DFT results

Q: What does PBE+U give for orthorhombic RbNiZrF7 (No. 63)?
A: The a is 6.554 Å, the b-axis lattice constant is 11.35 Å and the unit-cell edge length c is 8.116 Å.

Task: estimate the PBE+D3(BJ) result for trigonal InGa3Se2S2 (No. 156) (-0.75% biaxial strain in the (0001) plane).
Answer: a 3.727 Å, unit-cell edge length c 15.97 Å, density 4.720 g cm⁻³, ⟨dNN⟩ 2.455 Å, minimum first-shell distance around Ga 2.388 Å and longest Ga bond length in the first coordination shell 2.615 Å